DFT results

- Y6Pd16Al7 [Fm-3m]: r2SCAN (remark: metallic, and in good metals electrons carry most of the heat) K/μ 2.48, vl 4.85 km/s, transverse elastic wave velocity vt 2.48 km/s, Debye sound velocity vD 2.78 km/s, θD 320 K, minimal lattice thermal conductivity (k_min) 0.82 W m⁻¹ K⁻¹
- In5ZnRh2 [P42/m, tetragonal]: r2SCAN (remark: metallic, and in good metals electrons carry most of the heat) K/μ 2.10, vl 4.30 km/s, transverse elastic wave velocity vt 2.32 km/s, Debye sound velocity vD 2.59 km/s, θD 277 K, minimal lattice thermal conductivity (k_min) 0.64 W m⁻¹ K⁻¹